formula	system	theory	remark	GS spin multiplicity
gaseous SiMe2(NiPr2)⁺	cation of: (diisopropylamido)dimethylsilicon	ωB97M-V//ωB97X-D3(BJ)	-	1
gaseous CrH⁻	anion of: chromium monohydride	ωB97M-V//ωB97X-D3(BJ)	a ground state's spin is unsure; spin-contaminated	5